Calculated properties

[HISS] (100) Pd₃Ca₂Sb₂ surface (space group C2/m), 14.9 Å film: work function φ = 3.65 eV
[HSE] HfCuNS (space group R3̄m): calculated E_g (direct) = 2.834 eV
[GGA-PBEsol] ZnHg₃Se₂Te₂ (space group R3m): lowest zone-centre optic mode frequency (negative when imaginary) = 16.95 cm-1
[MS1] ZrTi3N2 (space group Amm2), (010) surface, 3.5 Å film: near-Fermi-level density of states (DOS, window half-width ≈ 0.2 eV) = 0.775 states/eV per atom
[HSEsol] PuAl3 (space group R-3m), In substituting for Al (site 1 of 2), 11.1% In (remark: not the ground state): near-Fermi-level density of states (DOS, window half-width ≈ 0.4 eV) = 0.327 states/eV per atom, spin polarisation of the electronic states near the Fermi level = -2.06 %, net spin magnetic moment per cell = 15.39 μ_B, maximum local spin moment = 4.772 μ_B
[BEEF-vdW] Rh3Al4 (space group C2/m): mean atomic volume = 15.0 A^3/atom
[DFT-LDA] Ag₅IrSc₆ (space group C2/m), neutral antisite iridium on the silver sublattice (IrAg) (site 2 of 3), 36-atom cell: near-Fermi-level density of states (DOS, window half-width ≈ 0.4 eV) = 0.809 states/eV per atom
[r²SCAN] AuAsTe (space group C2/m): mean atomic volume = 25.7 A^3/atom
[r²SCAN] (100) InPtRhSc surface (space group I4̄m2), 12.8 Å film: near-Fermi-level density of states (DOS, window half-width ≈ 0.2 eV) = 0.413 states/eV per atom
[r²SCAN] RuNa₄H₆ (space group R3̄c), rhodium-on-ruthenium substitution (RhRu), 1 in 4: lattice parameter along the a axis = 9.071 angstrom, unit-cell parameter c = 11.31 angstrom, avg. dopant–NN distance (6 neighbors) = 1.707 angstrom, change in average atomic volume = 1.017 %
[HSE] CdZnTe2 (space group Pmc21): lattice parameter along the a axis = 4.466 angstrom, lattice parameter b = 7.788 angstrom, unit-cell parameter c = 7.366 angstrom, calculated density = 5.614 g/cm^3, average distance from each atom to its closest neighbor = 2.706 angstrom, shortest interatomic distance = 2.660 angstrom
[r2SCAN+SOC] PdTa (space group P4/nmm), beryllium-on-palladium substitution (BePd), 1 in 16 (remark: doubtful: it includes the strain energy of another functional's geometry): substitution energy = 1.13 eV
[HISS] NaScGe2O6 (space group C2/c), (001) surface, 8.0 Å film: EA = 3.14 eV
[DFT-LDA] Pb₈S₃Se₄Te (space group P4/mmm), chlorine-on-selenium substitution (ClSe) (site 2 of 2), 1 in 8: calculated energy gap between occupied and unoccupied states = 0.000 eV
[HSE] Cr₂ZrHf₂N₅ (space group R3̄m), neutral nitrogen vacancy (VN) (next to 6 Cr), 40-atom cell: net spin magnetic moment per cell = 19.44 μ_B, maximum local spin moment = 2.493 μ_B
[BEEF-vdW] Cu₂W₅Ti (space group P4̄m2): near-Fermi-level density of states (DOS, window half-width ≈ 0.4 eV) = 1.028 states/eV per atom
[r²SCAN] (010) InCa₂ surface (space group Pnma), 5.3 Å film (remark: doubtful: it includes the strain energy of another functional's geometry): surface formation energy = 0.58 J m⁻²
[GGA-PBEsol] Ru₄TaTi₃ (space group P4/mmm): near-Fermi-level density of states (DOS, window half-width ≈ 0.2 eV) = 0.450 states/eV per atom, Voigt–Reuss–Hill shear modulus = 109.9 GPa, aggregate Young's modulus Y (VRH) = 286.3 GPa, C11 = 412.5 GPa, C12 = 145.7 GPa, C13 = 156.6 GPa
[DFT-LDA] V12CuGe3 (space group Pmmm): near-Fermi-level density of states (DOS, window half-width ≈ 0.4 eV) = 1.311 states/eV per atom
[GGA-PBEsol] (101̄1) Co₂Sb₃ surface (space group R3̄c), 5.2 Å film: surface formation energy = 1.15 J m⁻²
[HSE] TiBiSe2 (space group P-6m2): maximum local spin moment = 0.739 μ_B
[PBEsol+SOC] Ag2CdP2S6, neutral P-on-S antisite in a sheet, 33-atom cell: net spin magnetic moment per cell = 1 μ_B, maximum local spin moment = 0.280 μ_B, magnitude of the largest atomic orbital magnetic moment = 0.005 μ_B
[HSE] (010) Ca₅SrS₆ surface (space group C2/m), 12.1 Å film: ionization potential (IP) = 5.08 eV
[WC] Cu₃Pt₄ (space group R3): near-Fermi-level density of states (DOS, window half-width ≈ 0.4 eV) = 0.804 states/eV per atom